First-principles data

hafnium oxide (space group P4₂/nmc, No. 137), substitutional vanadium on the Hf site by r²SCAN (remark: a lower state may be missing; this charge state isn't settled) → m_loc(V), q = -4, PAW-sphere projection 2.49 μ_B